According to r²SCAN, H interstitial at the asymmetric Σ75 (3 -4 0)/(2 -11 10) grain boundary in bcc Mo (52.2°) (site 1 of 210, sorted from most to least stable with an ML potential, 0.67 solute atoms nm⁻²) has a nearest-neighbour H–Mo spacing (minimum) of 1.90 Å, a H solute Bader net charge of -0.52 e and a Voronoi cell volume of the H solute of 11.9 Å³.